DFT results

TiN(111), with a full layer of O in the places of the next N, and H on one O in three, reaction C6H11O* + H* → C6H12O at a full inhibitor layer of 3-hexyne (bound by hexyne + H* → C6H11*; 3.1 per nm²), 1.62 nm² cell | transition-state theory on rev-vdW-DF2//r2SCAN+rVV10 (remark: r2SCAN+rVV10 missed its lab check on layers' densities and losses) | forward activation energy from the Arrhenius equation at 250 °C: 1.58 eV | log10(k_f/s⁻¹) at 250 °C: -2.1 | log10 of the back-reaction rate constant in s⁻¹ at 250 °C: 11.7 | E_a,des of the gaseous product at 250 °C (Arrhenius): 0.70 eV | common logarithm of k_des in s⁻¹ for the volatile product at 250 °C: 12.0
clean Ru(0001) surface, reaction C9H22NO3Si* → C9H21NO3Si + H* at a full inhibitor layer of (3-aminopropyl)triethoxysilane (bound by APTES → SiC9H22NO3* + ½ H2; 1.3 per nm²), 1.57 nm² cell | transition-state theory on optB88-vdW//r2SCAN+rVV10 (remark: r2SCAN+rVV10 missed its lab check on layers' densities and losses) | forward activation energy from the Arrhenius equation at 250 °C: 0.48 eV | log10(k_f/s⁻¹) at 250 °C: 8.8 | log10 of the back-reaction rate constant in s⁻¹ at 250 °C: 5.9 | E_a,des of the gaseous product at 250 °C (Arrhenius): 3.16 eV | common logarithm of k_des in s⁻¹ for the volatile product at 250 °C: -7.7
amorphous HfO2 with 6.7 OH per nm², reaction FC6H4NH2* → FC6H4NH2 at a full inhibitor layer of FC6H4NH2 (bound by FC6H4NH2 + OH* → C6H5NF* + H2O; 3.3 per nm²), 1.19 nm² cell | transition-state theory on ωB97M-V//r2SCAN+rVV10 (remark: r2SCAN+rVV10 missed its lab check on layers' densities and losses; one patch of a glass that a learned potential made; the saddle may be that of another motion) | forward activation energy from the Arrhenius equation at 250 °C: 0.45 eV | log10(k_f/s⁻¹) at 250 °C: 9.0 | log10 of the back-reaction rate constant in s⁻¹ at 250 °C: 8.9
bare Mo(110), reaction C8H17S* → C8H16 + SH* at a full inhibitor layer of 1-octanethiol (bound by OctSH → C8H17S* + ½ H2; 5.9 per nm²), 1.54 nm² cell | transition-state theory on optB88-vdW//r2SCAN+rVV10 (remark: r2SCAN+rVV10 missed its lab check on layers' densities and losses; a higher saddle may lie on the way; with estimated vibrations) | forward activation energy from the Arrhenius equation at 250 °C: 1.86 eV | log10(k_f/s⁻¹) at 250 °C: -4.5 | log10 of the back-reaction rate constant in s⁻¹ at 250 °C: 9.2
bare CoSi2(111), ending in a Si-Co-Si trilayer, reaction C4H9S* → C4H9* + S* at a full inhibitor layer of butanethiol (bound by BuSH → C4H9S* + H*; 3.6 per nm²), 1.10 nm² cell | transition-state theory on r2SCAN+rVV10 (remark: this method missed its lab check on layers' densities and losses; with estimated vibrations) | forward activation energy from the Arrhenius equation at 250 °C: 1.56 eV | log10 of the forward-reaction A-factor (in 1/s) at 250 °C: 13.6 | log10(k_f/s⁻¹) at 250 °C: -1.4
bare Co(0001), reaction C5H14NSi* → CH3* + C4H11NSi* at a full inhibitor layer of (dimethylamino)trimethylsilane (bound by SiMe3(NMe2) → SiC5H14N* + ½ H2; 2.0 per nm²), 1.47 nm² cell | transition-state theory on optB88-vdW//r2SCAN+rVV10 (remark: r2SCAN+rVV10 missed its lab check on layers' densities and losses; with estimated vibrations) | forward activation energy from the Arrhenius equation at 250 °C: 0.99 eV | log10(k_f/s⁻¹) at 250 °C: 3.0 | log10 of the gross forward rate per site in s⁻¹ at 250 °C, not corrected for the reverse reaction: 3.0
clean Pt(111) surface, reaction C4H7O* → C4H6O + H* at a full inhibitor layer of butanal (bound by butanal → C4H7O* + ½ H2; 5.4 per nm²), 1.67 nm² cell | transition-state theory on r2SCAN+rVV10 (remark: this method missed its lab check on layers' densities and losses; the reference surface relaxed to a lower form) | forward activation energy from the Arrhenius equation at 250 °C: 0.90 eV | log10 of the forward-reaction A-factor (in 1/s) at 250 °C: 12.8 | log10(k_f/s⁻¹) at 250 °C: 4.2 | log10 of the back-reaction rate constant in s⁻¹ at 250 °C: 6.4
clean W(110) surface, reaction C3H7O* → C3H6 + OH* at a full inhibitor layer of isopropanol (bound by iPrOH → C3H7O* + ½ H2; 4.0 per nm²), 1.48 nm² cell | transition-state theory on r2SCAN+rVV10 (remark: this method missed its lab check on layers' densities and losses; with estimated vibrations) | forward activation energy from the Arrhenius equation at 250 °C: 0.95 eV | log10 of the forward-reaction A-factor (in 1/s) at 250 °C: 13.5 | log10(k_f/s⁻¹) at 250 °C: 4.3 | log10 of the back-reaction rate constant in s⁻¹ at 250 °C: 7.3
bare NiAl(110) slab, reaction C4H9S* → C4H9* + S* at a full inhibitor layer of butanethiol (bound by BuSH → C4H9S* + ½ H2; 6.5 per nm²), 0.92 nm² cell | transition-state theory on rev-vdW-DF2//r2SCAN+rVV10 (remark: r2SCAN+rVV10 missed its lab check on layers' densities and losses; with estimated vibrations) | forward activation energy from the Arrhenius equation at 250 °C: 0.91 eV | log10(k_f/s⁻¹) at 250 °C: 4.4 | log10 of the gross forward rate per site in s⁻¹ at 250 °C, not corrected for the reverse reaction: 4.4
clean Cu(111) surface, reaction C4H7O2* → C3H7* + CO2 at a full inhibitor layer of butanoic acid (bound by nPrCOOH → C4H7O2* + ½ H2; 6.1 per nm²), 1.48 nm² cell | transition-state theory on r2SCAN+rVV10 (remark: this method missed its lab check on layers' densities and losses; with estimated vibrations) | forward activation energy from the Arrhenius equation at 250 °C: 2.75 eV | log10 of the forward-reaction A-factor (in 1/s) at 250 °C: 13.2 | log10(k_f/s⁻¹) at 250 °C: -13.3 | log10 of the back-reaction rate constant in s⁻¹ at 250 °C: 8.5
hydroxylated wurtzite ZnO(0001), with 5.6 bridging OH per nm², reaction C4H9S* → C4H8 + SH* at a full inhibitor layer of butanethiol (bound by BuSH + OH* → C4H9S* + H2O; 5.5 per nm²), 1.44 nm² cell | transition-state theory on ωB97M-V//r2SCAN+rVV10 (remark: r2SCAN+rVV10 missed its lab check on layers' densities and losses; the polar slab has an unscreened field) | forward activation energy from the Arrhenius equation at 250 °C: 2.89 eV | log10(k_f/s⁻¹) at 250 °C: -13.7 | log10 of the back-reaction rate constant in s⁻¹ at 250 °C: -7.8 | E_a,des of the gaseous product at 250 °C (Arrhenius): 0.40 eV | common logarithm of k_des in s⁻¹ for the volatile product at 250 °C: 12.1